With r2SCAN meta-GGA, we obtain for the complex formed by Ge on the Al site and a N-site vacancy in wurtzite aluminum nitride [P63mc] (charge -2, atom: N with 3 Al at 1.87 to 1.88 Å and 1 Ge at 2.34 Å, 1.8 Å from the defect) a Bader charge of N (ground state) of -2.19 e and a change in the Bader charge of N (from the perfect crystal) of 0.22 e.
Calculations on an N atom (bonded to 2 C and Hf, and to Hf of the surface) of intact adsorbed Hf(NEtMe)4 on hydroxylated (-111) surface of monoclinic HfO2 (2.3 terminal OH/nm², 2.3 bridging OH/nm², 2.3 H2O/nm²) (at a coverage of 0.76/nm²) with r2SCAN on r2SCAN+rVV10 geometries (remark: at best metastable, as a reacted form is lower; a bond of the surface opens) yield a Bader charge of N (ground state) of -1.26 e, a Bader charge of N (with the core hole, counting its charge) of -1.19 e and an adsorbate's gain of Bader electrons with the core hole (which overstates the charge transfer) of 0.17.